At the DFT-HSE06 level, Cd on Hf's site in monoclinic HfO2 (P21/c) (charge -1, spin 1/2, about C1 symmetry, nucleus: Cd with 7 O at 2.15 to 2.46 Å, part of the defect, 2.46 Å from the atom with the most spin) (remark: this charge is never the stable one) shows a spin density integrated over the atom's Voronoi cell of 0.021 electrons, a s contribution to the site's PAW-sphere spin magnetisation of -0.006 electrons, a Np↑ − Np↓ in the atom's PAW sphere of -0.003 electrons, an atomic d spin population ρd (PAW sphere) of 0.027 electrons and an atomic f spin population ρf (PAW sphere) of 0.002 electrons.
At the optB88-vdW//rev-vdW-DF2 level, the reaction Al(CH3)3* → Al(CH3)2* + CH3* on Rh(211) precovered with 1.7 hfac per nm² (1.78 nm² cell, hfac: hexafluoroacetylacetonate) (remark: the same calculation in rev-vdW-DF2 missed its lab check on clean surfaces' barriers; the layer rearranges into a higher form than its reference, and a lower one may exist; an adsorbed state may be short-lived; it may split as it lands; the layer has a lower arrangement that the search missed; the search may have missed a lower arrangement of the layer) shows a forward activation barrier from the adsorbed reactant of 0.37 eV.
According to all-electron r²SCAN ΔSCF on r²SCAN+rVV10 geometries, a Cl atom (bonded to Hf; one of 4 alike) of gaseous hafnium tetrachloride (HfCl4) (free molecule) (remark: its lab check passed, but lacked some of these elements) has a Cl 2p3/2 binding energy shift relative to Cl bonded to H in gas-phase HCl of -1.22 eV.
At the r²SCAN-D4/SMD//B3LYP-D4 level, the aqueous oxidation of the Si-As bond of SiF3-AsH2 (a cluster model of arsenic-doped silicon) by peracetic acid (1 M etchant, +3 explicit H2O, multi-step oxidation) (remark: this method missed its lab check; the change with temperature is unreliable) shows a log10 k (Eyring, per bond, k in s⁻¹, 80 °C, 1 M etchant) of 6.5.
According to RPBE//r²SCAN+rVV10, the reaction Si-H* + Mn(EtCp)2 → Si-Mn(EtCp)* + EtCpH (ligand exchange on a hydrogen-ended surface) on Si(100) (2×1) surface with two H per dimer, one on each dimer atom (1.18 nm² simulation cell) (remark: not checked against measurements; a higher saddle may lie on the way; a spin crossing wasn't calculated; its electronic state is in doubt; the gas's spin state is unsure; the path was followed in a higher electronic state; the saddle covers only a later part of the step) has a transition-state energy relative to the separated reactants of 1.55 eV.
According to r²SCAN-D4//ωB97X-D3(BJ), the post-reactive complex for GaF3 + GeH4 → GaHF2 + GeH3F (ligand exchange, gas phase) (S = 0) (remark: not checked against measurements) has a ΔH_298 with respect to the isolated reactants of -77.1 kJ/mol.
According to RPBE//r²SCAN+rVV10, the etch step (*Ge)(*GeH)2GeH + Br(g) → (*Ge)(*GeH)2Ge• + HBr(g) (Br• taking H) on (110)-oriented germanium in which every top surface atom carries one H atom (lateral cell size: 1.36 nm²) (remark: not checked against measurements; other bonds change too) has a desorption energy E_des of the volatile product of 0.02 eV.
According to r²SCAN+rVV10//rev-vdW-DF2, the reaction HCOOH* → COOH* + H* on Ir(111) precovered with 3.9 CO per nm² (1.03 nm² cell) (remark: not checked against measurements) has a reaction energy relative to isolated adsorbed species, without coadsorbate interactions of -0.64 eV.